First-principles data

formula  symmetry  system  method  remark  result
monoclinic GaAl6As6Sb  Cm  neutral Al on the As site (Al_{As}) (site 2 of 6), 42 atoms per supercell  DFT-PBEsol  doubtful: the moment doesn't fit the electron count, so bands are partly filled on this k-mesh  net spin magnetisation per cell 0.835 Bohr magnetons; largest atomic spin magnetic moment 0.129 Bohr magnetons
fluorite-type PtSn2  -  Au-for-Sn substitution (Au_{Sn}), site fraction 1/16  TM  -  DOS near EF (about ±0.4 eV) 0.352 states/eV per atom
Sr2MgNiIn6  P-3m1  (10-10) surface, 12.0 Å film  BEEF-vdW  doubtful  DOS near EF (about ±0.2 eV) 0.596 states/eV per atom
K4H3F  I4/mmm  (100) surface, 11.0 Å film  DFT-PBEsol  -  ionization energy 3.77 eV
hexagonal WN2  P6422  -  r²SCAN+D3(BJ)  -  heat of formation -0.28 eV atom⁻¹
cubic PtPS  P213  -  DFT-PBEsol  -  mean atomic volume 16.2 Å³ per atom
orthorhombic AuSn  Pnma  (1 0 0) slab, 8.7 Å slab  r²SCAN+rVV10  -  electron work function 4.45 eV
monoclinic Pt5Al  C2/m  (1 0 0) slab, 17.2 Å slab  DFT-PBEsol  -  calculated Eg 0.00 eV
L12 Pd3Sn  Pm-3m  Ir substituting for Pd, 1 in 24  MACE-MPA-0+D3(BJ) (machine-learned potential)  -  substitution energy E_sub 1.11 eV
filled beta-manganese Mo3Co2N  -  neutral N vacancy (V_{N}), 24 atoms per supercell  DFT-r2SCAN  -  DOS near EF (about ±0.4 eV) 0.870 states/eV per atom; spin polarization near EF -33.30 %; net spin magnetisation per cell 11.91 Bohr magnetons; largest atomic spin magnetic moment 1.763 Bohr magnetons
tetragonal Mg4FeRh5  P4/mmm  -  DFT-HSE06  -  DOS near EF (about ±0.2 eV) 0.277 states/eV per atom; spin polarization near EF 2.80 %; largest atomic spin magnetic moment 3.703 Bohr magnetons
tetragonal Zr2Al3  P4/m  (1 1 0) slab, 14.0 Å slab  r²SCAN+D3(BJ)  doubtful: it includes the strain energy of another functional's geometry  E_surf 2.48 J/m^2